Simulation summary

## SrSiAs2O8, thin film exposing the (100) face, ca. 12 Å thick, in the ordered crystal's own setting, outermost O sites occupied by Se
HISS results
conduction band minimum below the vacuum level: 7.1 eV